Simulation summary

DFT-LDA predicts that the point defect O<sub>i</sub><sup>0</sup> in MgCu2-type BaPd<sub>2</sub> (Ba-rich limit, 24-atom supercell) (remark: doubtful: it includes the strain energy of another functional's geometry) has a defect formation energy of -1.8 eV.
GGA-PBE predicts that the point defect Ge<sub>Si</sub><sup>0</sup> (next to 3 Ge, 2 Si and 5 W) in orthorhombic ordered WGe<sub>0.5</sub>Si<sub>1.5</sub> (space group Amm2, orthorhombic) (36-site supercell, all Δμ = 0 relative to the elemental phases) has a defect formation energy of 0.7 eV.
PET-OMat-S (machine-learned potential) gives the point defect V<sub>Hf</sub><sup>0</sup> (next to 2 C and 4 N) in tetragonal ordered Hf<sub>1.5</sub>Zr<sub>0.5</sub>CN (space group I4/mmm, tetragonal) (32-site supercell, all Δμ = 0 relative to the elemental phases) a defect formation energy of 4.5 eV.
SevenNet-l3i5 (machine-learned potential) gives the point defect F<sub>i</sub><sup>0</sup> in layered α-LiAlO<sub>2</sub> (28-site supercell, all Δμ = 0 relative to the elemental phases) a defect formation energy of 1.8 eV.